Computed values

CCSD(T)//PBE0-D3(BJ) gives the gas-phase reaction PtCl2(CO)2 → PtCl2(CO) + CO (remark: not checked against measurements) a ΔHr(T = 298 K) of 168.6 kJ/mol.
DFT-HSE06 gives the O-As pair (O_{C}–As_{C}) in diamond (C) (energetically preferred configuration in each charge state) (remark: the pair may not be bound) a lowest principal elastic dipole moment at charge +2 and EF = Ev (positive sign: defect expands the lattice) of 24.1 eV, an elastic dipole tensor, middle principal component, q = +2, EF at VBM, positive if the defect expands the lattice of 35.7 eV and a highest principal component of the elastic dipole tensor, P_max (charge state +2, Fermi level at the valence band maximum, positive for expansion of the host) of 55.8 eV.
r2SCAN+rVV10 predicts that the hydroxylated monoclinic HfO2(-111) surface bearing 2.3 terminal OH/nm² and 2.3 bridging OH/nm², after 4.6 OH/nm² were substituted by Cl (1.31 nm² surface cell) has a vacuum-referenced valence-band maximum (VBM) of the slab of -7.57 eV and an absolute conduction band edge energy of the slab (vacuum scale) of -3.18 eV.
LAK on r2SCAN geometries gives a Ga atom (bonded to 4 O at 1.80 to 1.89 Å) in amorphous InGaZnO4 (cooled at 3 K/ps) (defect-free, quenched sample 4) (remark: such values missed their lab check; a learned potential made the glass) a ⁷¹Ga quadrupolar coupling constant C_Q of -19.0 MHz.
ωB97M-V//ωB97X-D3(BJ) predicts that gaseous MoF2Cl4 (name: tetrachlorodifluoromolybdenum) has a change in cation energy upon geometry optimization from the neutral structure of -1.16 eV and a ΔE for anion relaxation from the neutral equilibrium structure of -0.27 eV.
DFT-HSE06 predicts that Ge-site Ba (Ba_{Ge}) in tetragonal GeSi3 (space group P-4m2) (ordered phase of the alloy) (remark: a charge may not be stable; a further charge may be stable; this method missed its lab check) has a lowest stable charge state q of -2 e.
ωB97X-D3(BJ) predicts that gaseous Si2Me6 (name: hexamethyldisilane) has a vibrational zero-point energy of 6.084 eV.
r2SCAN on r2SCAN+rVV10 geometries predicts that a surface Mo atom (bonded to 10 Mo, and to Cl and Sn of the adsorbate; 0.1 Å above the adsorbate-free surface's top heavy atom; one of 3 alike) beside reacted SnCl4 (split into Sn (on Mo) and 4 × Cl (on Mo)) on pristine molybdenum (110) substrate (surface coverage 0.89 nm⁻²) (remark: other products may be lower) has a ground-state Bader charge of Mo of 0.18 e, an atoms-in-molecules (AIM) charge on Mo with the core vacancy present and its charge counted of -0.27 e and a spread of the Mo 3d5/2 initial-state shifts across like atoms (highest minus lowest) of 0.08 eV.
r2SCAN+rVV10 gives a gain peak (mostly the bend of OH bonded to Si) in the infrared difference spectrum (after less before, reacting groups only, field normal to the surface, 20 cm-1 line width) of the step O-SiHCl2* + H2O → O-SiHCl(OH)* + HCl (earlier: SiHCl3 binds at O-H and loses Cl as HCl) on amorphous SiO2 slab bearing 4.1 OH per square nanometer of surface (cell area 1.5 nm²) (remark: such values missed their lab check in r2SCAN+rVV10; one small patch, and a learned potential made the glass; the product may have lower forms) a vibrational frequency in the harmonic approximation of 1223 cm-1.
r2SCAN on r2SCAN+rVV10 geometries gives a surface Ru atom (bonded to H, O and 9 Ru, and to O of the adsorbate; 1.0 Å below the adsorbate-free surface's top heavy atom) beside the adsorbed product of the step H2O → OH* + H* (H2O dissociates at a bond to H) on O-precovered Ru(0001) (0.25 ML, hcp sites, 2×2) (surface coverage 0.99 nm⁻²) (remark: the product may have lower forms) a ground-state Bader charge of Ru of 0.44 e and an atoms-in-molecules (AIM) charge on Ru with the core vacancy present and its charge counted of 0.11 e.
r2SCAN ΔSCF on r2SCAN+rVV10 geometries gives a surface Cu atom (bonded to H and 9 Cu, and to Al of the adsorbate; 0.1 Å above the adsorbate-free surface's top heavy atom) beside intact adsorbed AlHMe2 on pristine copper (111) substrate (surface coverage 1.14 nm⁻²) (remark: its lab check passed, but had no case like this) a Cu 2p3/2 BE (vs. EF, one-point calibration to experiment) of 933.16 eV, a Cu 2p3/2 CLS relative to the substrate component of 0.36 eV, a Cu 2p3/2 CLS in the initial-state approximation, relative to the substrate peak of 0.57 eV and a Cu 2p3/2 final-state shift vs. the substrate line of -0.21 eV.
DFT-r2SCAN predicts that interstitial C in α-Al2O3 (space group R-3c) (net spin 0 μB at charge +4 and 1 μB at charge +3, in a metastable form at charge +3) (remark: the same atoms are lower as another defect; an unsure charge correction; one vibration describes it poorly; from an extrapolated curve; such barriers missed their lab check, and real ones can be far lower) has a classical activation energy for electron capture at charge +4, from the CC diagram of 0.00 eV.
r2SCAN+rVV10//rev-vdW-DF2 predicts that TiBr2 adsorbed on Si-terminated C49-TiSi2(021) (axes a < c < b) (remark: the same calculation in rev-vdW-DF2 missed its lab check) has a formation energy, ΔE_form, using solid Ti, HBr gas and H2 gas as references of -4.27 eV.
r2SCAN+rVV10 gives the reaction O-H* + RuO4 → O-RuO3(OH)* on amorphous Si2N2O surface model with NH2, OH and NH groups at respective areal densities of 1.7, 3.4 and 3.4 nm⁻² (1.18 nm² supercell) (remark: one patch of a glass that a learned potential made; the slab has a lower form) a net Bader charge of the reacting H atom at the TS of 0.64 e and a net Bader charge of the reacting Ru atom at the TS of 2.39 e.
transition-state theory on optB88-vdW//r2SCAN+rVV10 (no better than guessing on published processes) predicts that the initial uptake of tricarbonyl(trimethylenemethane)ruthenium after the inhibitor ethanol (100 Pa; a layer with a one-molecule gap in each cell wherever it stays) on bare (100) face of TiN vs. amorphous SiO2 with 4.1 OH per nm² (precursor gas at 10 Pa) (remark: r2SCAN+rVV10 missed its lab check on sticking probabilities; first steps on ideal surfaces, not a film's selectivity; one patch of a glass that a learned potential made; the limits are for a further step that takes 1 s or no time; the reference surface relaxed to a lower form; the slab has a lower form; this approach missed its lab check on selectivity; uptake on TiN(100) may be too low) has a lower-bound log₁₀ uptake-rate ratio, TiN(100)/SiO2, at 150 °C of -23.4, a lower-bound log₁₀ uptake-rate ratio, TiN(100)/SiO2, at 250 °C of -21.4, a lower-bound log₁₀ uptake-rate ratio, TiN(100)/SiO2, at 350 °C of -19.9, a log10 of the TiN(100)/SiO2 uptake rate ratio, upper limit, at 150 °C of -14.5, a log10 of the TiN(100)/SiO2 uptake rate ratio, upper limit, at 250 °C of -9.8 and a log10 of the TiN(100)/SiO2 uptake rate ratio, upper limit, at 350 °C of -6.3.
one-shot HSE06 on r2SCAN+rVV10 orbitals and geometries gives a freestanding Hf0.5Zr0.5O2 membrane with (100) faces and 8 cation layers, derived from the tetragonal P42/nmc polymorph (indices in the a, b, c = 3.6, 3.6, 5.2 Å setting, Hf/Zr alternating plane by plane, after adsorption of 2 H2O per side per 37 Å² cell) (remark: the same calculation in r2SCAN+rVV10 missed its lab check; rough, as the bare film leaves this phase) a mean H2O uptake energy per molecule, relative to the adsorbate-free film (negative if downhill) of -1.202 eV.
DFT-PBEsol gives the Σ3 (111)[1-10] symmetric tilt grain boundary in bcc W (remark: the same calculation in r2SCAN missed its lab check) a GB energy of 2.456 J/m^2.
HISS gives interstitial H in amorphous In-Ga-Zn-O with an In:Ga:Zn atomic ratio of 2:3:1 (174-atom model no. 6, EF = E_CBM, chemical potential from ½H2) (remark: a learned potential made the glass; the activation energy is too high, to judge by measurements) a sum of the lowest formation energy and the long-range migration barrier, charge +1 of 0.76 eV.
r2SCAN+rVV10 gives a surface Zn atom (bonded to O, and to 2 N of the adsorbate; 1.5 Å above the adsorbate-free surface's top heavy atom) beside the adsorbed product of the step Hf(NMe2)3* → Hf(NMe2)2* + NMe2* (earlier: Hf(NMe2)4 dissociates at its bond to NMe2) on bare w-ZnO(10-10) (surface coverage 0.75 nm⁻²) (remark: the product may have lower forms) a bond distance R(Zn–O) of 2.03 Å, a length of the shortest zinc–nitrogen bond to the adsorbate of 1.96 Å and a longest surface–adsorbate Zn–N bond of 2.01 Å.
DFT-HSE06 gives wurtzite AlN with 8.33% Sr and 8.33% Ti on the cation sublattice (relaxed lattice parameters and positions (zero stress), one Al40Sr4Ti4N48 SQS, no configurational averaging) an ε⊥(0) relative to c at fixed strain of 9.25 and an εzz (static, z ∥ c) at constant strain of 11.95.
rev-vdW-DF2 gives the elementary step CH3Cl* → CH3* + Cl* on the Ru/Si-terminated (110) surface of RuSi in the CsCl structure type (remark: this method missed its lab check) an intrinsic activation energy of the surface step, from the adsorbed reactant of 1.22 eV and an energy of the activated complex relative to the reactant in the gas phase of 0.74 eV.
ωB97M-V//ωB97X-D3(BJ) predicts that the gas-phase dissociative ionization e⁻ + Ti(tBu)Cl3 → TiCl3⁺ + tBu + 2 e⁻ (remark: not checked against measurements) has a minimum energy thermochemically required for the reaction at 0 K of 11.02 eV.
B2GP-PLYP-D3(BJ)//ωB97X-D3(BJ) predicts that the dissociation of an isolated ScHCl2 molecule into ScCl2 and H⁻ upon capture of a free electron (remark: not checked against measurements) has a minimum energy thermochemically required for the reaction at 0 K of 2.54 eV.
HISS gives an N vacancy with added H near the interface of pseudomorphic Al0.25Ga0.75N on GaN(0001) (1.6 Å from the Al0.25Ga0.75N/Ga-face GaN(0001) interface (interface 1), on the GaN side) (remark: one site in one model; the passivant doesn't stay bonded at the defect; not checked against measurements) a ΔE(passivation) with H2 molecules as the source or sink of atoms, for εF at midgap in GaN (negative values exothermic) of -0.02 eV.